tetragonal BaSrCa4P2Sb2 (I4mm, #107)
functional: r2SCAN
bulk modulus: 28 GPa

orthorhombic Ba2WO5 (Pnma, #62)
functional: PBEsol
formation enthalpy: -2.8 eV per atom